According to r²SCAN, a Si dangling bond (backed by three O) with added H near the interface of SiO2 on Si(001) (model 4) (3.3 angstroms inside the SiO2 (amorphous) from interface 1) (remark: one site in one model; a lower structure may be missing; the same calculation in HSE06 missed its lab check) has a binding energy (positive if bound) relative to interstitial H 4.5 Å into the amorphous SiO2 (Fermi level at the CBM of Si) of 3.41 eV.